HISS predicts that aluminum on the hafnium site in monoclinic hafnium dioxide (P2_1/c) (μ_tot(q = +1) = 2 μB, μ_tot(q = 0) = 1 μB) (remark: the same atoms are lower as another defect; such values missed their lab check) has a lattice relaxation energy in charge state +1, starting from the relaxed structure of charge state 0 of 1.27 eV, a S_HR in charge state +1, from the geometry of charge state 0 of 38, an effective harmonic phonon energy of the q = +1 potential energy curve in the +1/0 configuration coordinate diagram of 29 meV, a lattice relaxation energy in charge state 0, starting from the relaxed structure of charge state +1 of 1.40 eV, a S_HR in charge state 0, from the geometry of charge state +1 of 39 and an effective harmonic phonon energy of the q = 0 potential energy curve in the +1/0 configuration coordinate diagram of 32 meV.
HISS gives Se on O's site in alpha-quartz SiO2 (P3221) (net spin 1 μB at charge -1 and 0 μB at charge -2, in a metastable form at charge -2) (remark: one charge is never the lowest (negative U); it has rearranged away from the named sites; such values missed their lab check) a lattice relaxation energy in charge state -1, starting from the relaxed structure of charge state -2 of 3.24 eV and a lattice relaxation energy in charge state -2, starting from the relaxed structure of charge state -1 of 1.96 eV.